Calculated properties

r2SCAN+rVV10 gives a shorted capacitor of polar (Pca21) HfO2 (001) between N-ended TiN(111) electrodes (8 cation planes thick, rock-salt TiN strained to fit the film, abrupt single-domain model, polarization counted from cubic fluorite, planes counted from the interface that the polarization points away from) (remark: not checked against measurements; an electrode reconstructed) a layer-resolved density of states at EF for cation layer 7 of 0.00037 per eV per cation and a layer-resolved density of states at EF for cation layer 8 of 0.0052 per eV per cation.